Simulation summary

crystal; system; theory; remark; result
gaseous CrS2; name: chromium disulfide; ωB97M-V//ωB97X-D3(BJ); spin-contaminated; "weight of S-centered 3p orbitals in the relaxed anion's excess-electron orbital 92 %; excess-electron MO fraction outside the free atoms' occupied AO shells (optimized anion) 5 %; excess-electron orbital RMS radius (optimised anion) 2.3 angstrom"
rutile-type TiO2 with 3 Ga and 3 Ta substituted on the Ti sublattice per 8-formula-unit cell; one fully relaxed SQS cell, Imm2, axes of the ideal rutile cell, a ≤ b; PBEsol; "not checked against measurements; its symmetry isn't settled"; "a-axis length 4.641 angstrom; unit-cell dimension b 4.641 angstrom; cell parameter along the c axis 3.004 angstrom; volume per f.u. 32.35 Å³; maximum absolute deviation of the lattice angles α, β, γ from 90° 0.5 °"